DFT results

We ran MS-B86bl on silicon [#206] (+1.8% shear strain between [001] and [110]) and found that its elastic strain energy is 1.265 meV atom⁻¹ and its τ is 1.261 GPa. When B2 TiRu [#221] is calculated with optB86b-vdW+SOC, the density of electronic states g(E) within roughly 0.2 eV on either side of the Fermi level is 0.272 states/eV per atom. We ran DFT-PBEsol on HgZn3Se4 [#160] (on the lattice of HgZn3S4) and found that its calculated band gap is 0.5 eV. When Cd2Ga2S5 [#164] is calculated with rVV10, the frequency of the lowest Γ-point optical mode (negative values denote imaginary frequencies) is 36.53 cm^-1. When AgAlSnS4 [#82] is calculated with HISS, the mean atomic volume is 24 A^3/atom. We ran DFT-HSE06 on Ca2AgAuO4 [#12] and found that its elastic Debye temperature θD is 353.6 K. When VCoSi [#216] is calculated with PET-OMat-S (machine-learned potential), the Voigt–Reuss–Hill shear modulus is 95.16 GPa, the aggregate Young's modulus Y (VRH) is 244.8 GPa, the c11 is 314.6 GPa, the c12 is 128.7 GPa, the c44 is 96.67 GPa and the Poisson's ratio from the Hill-averaged bulk and shear moduli is 0.286. We ran DFT-PBEsol on MgScIrRh [#216] and found that its density of electronic states g(E) within roughly 0.2 eV on either side of the Fermi level is 0.422 states/eV per atom, its mean carrier speed at the Fermi energy is 7.478 10⁵ m/s, its Voigt–Reuss–Hill shear modulus is 72.84 GPa, its aggregate Young's modulus Y (VRH) is 189.2 GPa, its c11 is 236.8 GPa and its c12 is 116.5 GPa.